Simulation summary

* EuCu (space group Pm-3m): r2SCAN bulk modulus B$_{0}$ 42 GPa
* Hf$_{3}$Ni$_{2}$Pt$_{2}$As$_{4}$ (space group Pm): r2SCAN bulk modulus B$_{0}$ 127 GPa